Calculated properties

PET-OMAD-S (machine-learned potential) gives cubic zinc monosulfide a ΔE relative to R3m (form 1) of -0.64 meV atom⁻¹.